First-principles data

Crystal & System & Theory & Remark & ETS(covered) − ETS(clean), both relative to the gas phase [eV] \\
\hline
reaction Ru(hfac)2(CO)2* → Ru(hfac)2(CO)* + CO* on Ru(0001) precovered with 0.6 hfac per nm² & 1.59 nm² cell, hfac: hexafluoroacetylacetonate & rev-vdW-DF2 & this method missed its lab check on clean surfaces' barriers & -0.01 \\